Simulation summary

GGA-PBEsol run on AuCa₄Zn in P4/mmm finished: density of states N(E) averaged over approximately E_F ± 0.2 eV = 0.876 states/eV per atom, Hill-averaged shear modulus G_H = 17.75 GPa, VRH Young's modulus = 44.46 GPa, elastic modulus C11 = 59.26 GPa, elastic modulus C12 = 18.69 GPa, elastic modulus C13 = 18.03 GPa
PET-OMat-S (machine-learned potential) run on Nb3W2Mo in Amm2 finished: E_form = 0.0 eV/atom